DFT results

(1 1 0) Li7Sn2 surface (Cmmm, No. 65), 11.9-Å-thick slab by PBEsol -> mean distance to the nearest neighbour 2.671 Å, distance between the film's outermost nuclei 10.28 Å, shortest distance between two atoms 2.569 Å
ZrSnSe2S2 (P2/m, No. 10) by LDA (remark: doubtful: it includes the strain energy of another functional's geometry) -> energy of formation -0.96 eV per atom
Mg4ZnO5 (R-3m, No. 166), antimony substitutional on zinc (Sb_Zn), substituted fraction x = 1/4 by r2SCAN (remark: doubtful: two programs disagree under PBEsol) -> substitution energy 5.80 eV
SnSiS2Se2 (P1, No. 1) by PBEsol -> energy of formation -0.43 eV per atom
BiSbTe3 (R3m, No. 160), 2D form, 2L by vdW-DF (remark: doubtful) -> ionization potential 4.86 eV
(1 1 0) double perovskite Cs2AgInF6 surface (Fm-3m, No. 225), 9.6-Å-thick slab by HSE06@PBE -> computed smallest direct gap 4.217 eV
(1 0 0) LaNi2Ge2 surface (I4/mmm, No. 139), 4.2-Å-thick slab by LDA -> density of states within about 0.2 eV of the Fermi level 0.898 states/eV per atom
Sb8SeS11 (Pm, No. 6) by PBE0 -> computed band gap 2.36 eV
(0 1 0) AgAl3 surface (C2/m, No. 12), 8.9-Å-thick slab by PW91 (remark: doubtful: it includes the strain energy of another functional's geometry) -> surface energy 0.78 J/m²
CoFe (P21/m), (010) surface, 10.0 Å film by PBE -> surface energy 2.31 J/m²
(1 1 0) CaF2-type CoSi2 surface, 5.6-Å-thick slab by rev-vdW-DF2 -> work function 5.05 eV [experiment: CoSi2 (Fm-3m): work function = 4.4 eV (approximate mid-value of reported values)]
CuAu-ordered Ga2AsSb (P-4m2, No. 115), neutral gallium self-interstitial (Ga_i), periodic cell with 32 atoms by r2SCAN -> largest shift of a host atom 0.155 Å
Sc2PCl2I, 2D form by PBEsol -> electron affinity 3.77 eV
KLiTaNbO6 (R3, No. 146) by MACE-MPA-0 (machine-learned potential) -> volume 13.2 Å³ per atom
Au by revPBE -> density of states within about 0.2 eV of the Fermi level 0.287 states/eV per atom, mean Fermi velocity 13.64 10⁵ m/s
RuAl2 (Fddd), neutral Al vacancy, 24-atom cell, Al-rich by r2SCAN -> defect formation energy 3.59 eV